The (110) surface of ThTlTe2Br (P21/m) (8.0 Å film) was studied in DFT-PBEsol, where its calculated lowest direct bandgap equals 1.589 eV.